Compound, Space group, expt., Functional, Result
LiClO4·H2O, P1, -, r²SCAN+rVV10, density 2.39 g/cm³; cohesive energy 3.24 eV/atom
CsMo2Br7, Fmm2, -, rev-vdW-DF2, density 5.06 g/cm³
ordered K2Mg0.5Zn0.5Sn, Pmma, -, r²SCAN, density 2.85 g/cm³; energy above competing phases 54 meV/atom; cohesive energy 1.83 eV/atom; states at Fermi level 0.01 per eV per atom
IrOF, Pmn21, -, r²SCAN, density 10.93 g/cm³; energy above competing phases 230 meV/atom; cohesive energy 4.54 eV/atom
FeTiF8, P-1, -, r²SCAN+U+rVV10, density 3.47 g/cm³; energy above competing phases 43 meV/atom
CrRuCl6, P21/m, -, r²SCAN+U, density 3.24 g/cm³
beta-manganese sulfide, -, "density = 3.271 g/cm³ (sphalerite, 298 K); MnS (Fm-3m): cohesive energy = 773.7 kJ/mol, or 4.009 eV per atom (enthalpy of atomisation at 298 K)", r²SCAN, density 3.40 g/cm³; cohesive energy 4.21 eV/atom
Hf2CdN, P63/mmc, -, r²SCAN, density 11.97 g/cm³; energy above competing phases 9 meV/atom; cohesive energy 5.66 eV/atom; states at Fermi level 0.33 per eV per atom
lithium orthothiostannate, C2/c, "Li4SnS4 (orthorhombic, Pnma): density = 2.6 g/cm³ (100 K, X-ray density)", r²SCAN, density 2.64 g/cm³; cohesive energy 3.52 eV/atom
MgNiGe, Cmcm, -, r²SCAN, density 5.94 g/cm³; energy above competing phases 80 meV/atom; cohesive energy 3.70 eV/atom; states at Fermi level 0.29 per eV per atom
half-Heusler NbFeBi, -, -, r²SCAN, density 10.75 g/cm³; cohesive energy 4.30 eV/atom
Ca2Be4Ge3B6, P4/mmm, -, PBE, density 3.46 g/cm³; energy above competing phases 102 meV/atom; cohesive energy 4.68 eV/atom; states at Fermi level 0.13 per eV per atom